First-principles data

SG4 run on Sc4NbGa3 [I4/mmm] finished: E_f = -0.45 eV per atom
r2SCAN meta-GGA run on AlB₂O₆Sr [R3̄, rhombohedral] finished: E_f = -2.79 eV per atom
GGA-PBEsol run on cubic perovskite NiO₃Sm finished: E_f = -2.04 eV per atom
rev-vdW-DF2 run on Cu₃Pd₃Sn₂ [Pmmm, orthorhombic] (remark: doubtful: it includes the strain energy of another functional's geometry) finished: E_f = -0.28 eV per atom
r2SCAN meta-GGA run on Ag₂AlTe₄Zn [Aem2, orthorhombic] finished: E_f = -0.32 eV per atom
optB88-vdW run on Al₅Co₄Ni [P4/mmm, tetragonal] (remark: doubtful: it includes the strain energy of another functional's geometry) finished: E_f = -0.63 eV per atom
SCAN+rVV10 run on C₄NbW₂Zr [P1̄, triclinic] (remark: doubtful: it includes the strain energy of another functional's geometry) finished: E_f = -0.28 eV per atom
r2SCAN+SOC run on AsLa₄Te₃ [Cmmm, orthorhombic] (remark: doubtful: it includes the strain energy of another functional's geometry) finished: E_f = -1.87 eV per atom
GGA-PBEsol run on C₄NbSi₂W [P3m1, trigonal] finished: E_f = 0.12 eV per atom
rVV10 run on CH₈N₄O₄Te [P1̄, triclinic] finished: E_f = -0.46 eV per atom
r2SCAN meta-GGA run on Fe₂O₅Y₂ [P4₂/m, tetragonal] (remark: doubtful) finished: E_f = -2.63 eV per atom
r2SCAN meta-GGA run on CdPbSe₄Sn₂ [Cccm, orthorhombic] (remark: doubtful: it includes the strain energy of another functional's geometry) finished: E_f = -0.50 eV per atom
r2SCAN+D3(BJ) run on Sb₂Te₃ [Fmm2, orthorhombic] finished: E_f = -0.11 eV per atom; vs observed: Sb2Te3 (rhombohedral, R-3m): formation enthalpy = -56.5 kJ/mol (298 K)
HSE06 hybrid DFT run on Al₃NbRu₃Ti [Pmm2, orthorhombic] (remark: doubtful: it includes the strain energy of another functional's geometry) finished: E_f = -0.53 eV per atom
HSE06 hybrid DFT run on Mg2LaInSi [I4mm] (remark: doubtful: it includes the strain energy of another functional's geometry) finished: E_f = -0.44 eV per atom
HSE06 hybrid DFT run on MgNb₂ [I4/mmm, tetragonal] finished: E_f = 0.31 eV per atom
GGA-PBEsol run on CrHf₂Pd [Fm3̄m, cubic] finished: E_f = -0.24 eV per atom
GGA-PBEsol run on InPSTe₂ [Imm2, orthorhombic] finished: E_f = 0.03 eV per atom
r2SCAN meta-GGA run on Ba₂CoSe₆Sr [Fm3̄m, cubic] finished: E_f = -1.20 eV per atom
r2SCAN meta-GGA run on CuIn4 [Im-3m] finished: E_f = 0.03 eV per atom
MACE-MPA-0+D3(BJ) (machine-learned potential) run on GaSSeTl [P6₃mc, hexagonal] finished: E_f = -0.37 eV per atom
GGA-PBEsol run on Cd₃InLa₂Pt₄ [P4̄m2, tetragonal] finished: E_f = -0.55 eV per atom
PET-OMAD-S (machine-learned potential) run on BiCsInK [R3m, rhombohedral] finished: E_f = -0.20 eV per atom
HSE06 hybrid DFT run on AsIn₆P₄Sb [P3m1, trigonal] (remark: doubtful: it includes the strain energy of another functional's geometry) finished: E_f = -0.28 eV per atom